DFT results

With RPBE//rev-vdW-DF2, we obtain for the fragmentation of adsorbed CH3NC(CH3)NCH into CH3NC(CH3)N and CH adspecies on Al-terminated NiAl(100) a barrier height from the adsorbed reactant to the transition state of 0.67 eV. With r²SCAN+rVV10//rev-vdW-DF2, we obtain for loss of one O atom from adsorbed HCO to the surface, forming CH* and O*, on Al-terminated Ni2Al3(10-11) (remark: the same calculation in rev-vdW-DF2 missed its lab check) a barrier height from the adsorbed reactant to the transition state of 0.76 eV.